According to r2SCAN meta-GGA, the (010) facet of Lu2S2Te (Immm, #71) (7.8 Å film) has a theoretical E_g of 2.26 eV.
According to HISS, the (11-20) facet of Br3K (R-3m, #166) (10.6 Å film) has a theoretical E_g of 3.70 eV.
According to DFT (PBEsol), the (001) facet of C3Hf2Nb2 (C2/m, #12) (5.3 Å film) has a theoretical E_g of 0.00 eV.
According to r2SCAN meta-GGA, the (100) surface of Rb2MgHF3 (Immm) (6.1 Å film) has a theoretical E_g of 4.32 eV.
According to HISS, CsGaSe2 (C2/c, #15) has a theoretical E_g of 3.88 eV.
According to TM, Br5InNa4 (I4/m, #87) has a theoretical E_g of 2.68 eV.
According to HSE06 hybrid DFT, CaF6Ti (Fm-3m, #225) has a theoretical E_g of 6.99 eV.
At the HSE06 hybrid DFT level, ordered Mg0.25Cd0.5Zn0.25O (C2/m, #12) shows a theoretical E_g of 2.10 eV.
At the r2SCAN meta-GGA level, Ti2Mn3Si (P63/mmc) shows a theoretical E_g of 0.00 eV.
According to DFT (PBEsol), a slab model of the (100) surface of NbPd8 (about 8 Å thick ({110} on the underlying cubic axes), with Ag for the outermost Pd) has a theoretical E_g of 0.00 eV.
At the HSE12s level, a sheet of Te2As2S (R-3m) (2 layers) shows a theoretical E_g of 1.20 eV.
At the MS1 level, hexagonal LaH3O3 (P63/m) shows a theoretical E_g of 4.23 eV.